Calculated properties

MACE-MPA-0 (machine-learned potential) gives tetragonal Ru2PtNiAl4 (P4mm) a bulk modulus of 190 GPa.
SevenNet-l3i5 (machine-learned potential) gives HfZr2Pt2NiAl3 (Imm2) a bulk modulus of 145 GPa.
DFT-HSE06 predicts that orthorhombic Cs2AuAs (Cmcm) has a bulk modulus of 17 GPa.
PET-OMAD-S (machine-learned potential) gives trigonal Nb4W5 (P-3m1) a bulk modulus of 224 GPa.
DFT-r2SCAN gives tetragonal Ca2MgAuN (P4/mmm) a bulk modulus of 67 GPa.
N12 gives Hf2AlC MAX phase (P6_3/mmc) a bulk modulus of 153 GPa.
SevenNet-0 (machine-learned potential) predicts that tetragonal Sr4OSe3 (P4/mmm) has a bulk modulus of 44 GPa.
SevenNet-l3i5 (machine-learned potential) gives rhombohedral ordered Cd0.2Hg0.4Zn0.4S (R3m) a bulk modulus of 56 GPa.